Computed values

hexagonal MgB2(10-11) on top of perovskite YScO3(100) by r2SCAN+rVV10 (remark: this method failed a lab check: work of separation) -> interface separation energy 1.62 J m-2